DFT results

[DFT-r2SCAN] Ta16SnC8As7 in P-6m2: computed band gap = 0.0 eV
[DFT-r2SCAN] NiSn7Ge16O48 in C2: computed band gap = 1.3 eV
[DD-r²SCANH with spin-orbit coupling] CuBe2GaS4 in I-42m: computed band gap = 3.7 eV
[r²SCAN+U] FeTi5Nb18O36 in P3: computed band gap = 0.0 eV